DFT results

Calculations on a C atom (in C2H5Cl3Mo; bonded to 3 H and C) of the adsorbed product of the step O-MoCl4* + BEt3 → O-MoEtCl3* + BEt2Cl (earlier: MoCl5 binds at O-H and loses Cl as HCl) on silanol-terminated SiO₂ (α-cristobalite, (101) face) with 4.9 single ≡Si–OH sites per nm² (adsorbed at an areal density of 0.61/nm²) with r2SCAN on r2SCAN+rVV10 geometries (remark: the product may have lower forms) yield a Bader atomic charge q(C) in the electronic ground state of 0.03 e, a Bader charge on core-ionised C, counting the hole's positive charge of -1.13 e and a change in adsorbate Bader electron population from the ground state to the core-hole state (overestimates electron transfer) of 0.10.